Computed values

amorphous oxide of Ga and Zn in the atomic ratio 5:1, O atom (bonded to 2 Ga and 1 Zn; 3.48 Å from the defect) at interstitial H (charge -1; as H on metal; nearest metals Ga at 1.6 Å, Ga at 1.6 Å, Ga at 2.9 Å, Ga at 3.0 Å and Ga at 3.3 Å) | LAK on r²SCAN geometries (remark: such values missed their lab check; a learned potential made the glass; usually not the lowest form at this charge) | ¹⁷O QCC (C_Q): 5.79 MHz
amorphous indium gallium zinc oxide with an atomic ratio of In:Ga:Zn = 3:1:1, O atom (bonded to 2 In and 2 Zn at 1.94 to 2.32 Å), quenched, defect-free, sample ID 5 | DFT-r2SCAN (remark: such values missed their lab check; a learned potential made the glass) | ¹⁷O QCC (C_Q): -1.79 MHz | quadrupole asymmetry parameter η: 0.52
amorphous indium gallium zinc oxide with an atomic ratio of In:Ga:Zn = 2:1:3, O atom (bonded to 2 In and 2 Zn; 3.16 Å from the defect) at interstitial H (charge -1; as H on metal; nearest metals Zn at 1.6 Å, In at 1.9 Å, In at 3.1 Å, In at 3.3 Å and Zn at 3.5 Å) | DFT-r2SCAN (remark: such values missed their lab check; a learned potential made the glass; usually not the lowest form at this charge) | ¹⁷O QCC (C_Q): 3.02 MHz | quadrupole asymmetry parameter η: 0.46
amorphous Ga$_2$O$_3$, O atom (bonded to 3 Ga; 2.75 Å from the defect) at an O vacancy holding two H (charge +2; as one H on metal and a hydroxyl; the missing O was bonded to 3 Ga; nearest metals Ga at 1.8 Å, Ga at 1.9 Å, Ga at 2.3 Å, Ga at 3.0 Å and Ga at 3.7 Å) | LAK on r²SCAN geometries (remark: such values missed their lab check; a learned potential made the glass) | ¹⁷O QCC (C_Q): 4.52 MHz
amorphous indium gallium zinc oxide with an atomic ratio of In:Ga:Zn = 1:3:2, O atom (bonded to 2 Ga and 1 Zn at 1.87 to 1.96 Å), quenched, defect-free, sample ID 6 | HSE06 on r²SCAN geometries (remark: such values missed their lab check; a learned potential made the glass) | ¹⁷O QCC (C_Q): 4.60 MHz
amorphous oxide of Ga and Zn in the atomic ratio 2:1, O atom (bonded to 2 Ga and 1 Zn at 1.85 to 1.94 Å), quenched, defect-free, sample ID 4 | HSE06 on r²SCAN geometries (remark: such values missed their lab check; a learned potential made the glass) | ¹⁷O QCC (C_Q): 5.84 MHz
amorphous oxide of In and Ga in the atomic ratio 2:1, O atom (bonded to 2 In and 2 Ga; 2.93 Å from the defect) at an O vacancy holding one H (charge +1; as H on metal; the missing O was bonded to 4 In; nearest metals In at 2.2 Å, In at 2.2 Å, In at 2.5 Å, In at 2.6 Å and Ga at 3.6 Å) | DFT-r2SCAN (remark: such values missed their lab check; a learned potential made the glass) | ¹⁷O QCC (C_Q): 3.28 MHz | quadrupole asymmetry parameter η: 0.54
amorphous oxide of In and Ga in the atomic ratio 3:1, O atom (bonded to 1 In and 2 Ga; 3.14 Å from the defect) at an O vacancy (charge +2; the missing O was bonded to 2 In and 1 Ga; nearest metals Ga at 2.0 Å, In at 2.5 Å, In at 3.0 Å, In at 3.2 Å and Ga at 3.4 Å) | LAK on r²SCAN geometries (remark: such values missed their lab check; a learned potential made the glass; includes a lasting rearrangement of the glass) | ¹⁷O QCC (C_Q): 4.94 MHz